Simulation summary

Q: What does RPA@PBEsol//r2SCAN+rVV10 give for HCl adsorbed on hydroxylated α-quartz SiO2(0001) with 9.7 geminal OH groups per nm² (non-dissociative adsorption, θ = 0.70 nm⁻²) (remark: not checked against measurements)?
A: The energy of adsorption, negative when adsorption is favorable is -0.11 eV.